First-principles data

| crystal | space group | system | functional | result |
|---|---|---|---|---|
| WVN2 | No. 174 | - | DFT-HSE06 | calculated bandgap energy 0.00 eV |
| In7Sn2 | P-31m | -0.8% biaxial strain in the (11-20) plane | OFR2 | V/N 25.5 Å³ per atom |
| Nb3Se | Pm-3n | - | DFT-r2SCAN | formation enthalpy -0.23 eV atom⁻¹ |
| Au2BrI | P-421m | at 1 GPa | r2SCAN+D3(BJ) | lowest optical phonon frequency at Γ (imaginary shown as negative) 22.61 1/cm |